Crystal, Symmetry, Method, Bulk modulus K [GPa]
BaCa3O4, P4/mmm, LDA, 106
beta-ZrSi, "Cmcm, no. 63", r²SCAN, 149